Calculated properties

a 2H-GaN drift region with a thickness of 10 µm and a doping level of 7 × 10¹⁵ cm⁻³ was studied in DFT-PBEsol, where its excess energy over the binary phases equals 0.0 meV/atom.